Simulation summary

Task: estimate the PET-MAD-S 1.6 (machine-learned potential) result for BaMgAuAg (R3m).
Answer: volume 27.6 Å³/atom